Computed values

| Formula | Case | Method | Remark | C-H bond length (charge state 0) [Å] | Harmonic C-H stretch wavenumber (charge state 0) [cm-1] | Anharmonic C-H stretch wavenumber (charge state 0) [cm-1] | Harmonic C-D stretch wavenumber (charge state 0) [cm-1] | Anharmonic C-D stretch wavenumber (charge state 0) [cm-1] |
|---|---|---|---|---|---|---|---|---|
| O vacancy with added 2 H near the interface of nitrided SiO2 on the polar faces of 4H-SiC | nitrided SiO₂/4H-SiC(000-1) C-face interface 2, 0.6 Å into the amorphous SiO₂ | r2SCAN | one site in one model; its depth differs with its charge; this method missed its lab check | 1.097 | 3043 | 2928 | 2234 | 2172 |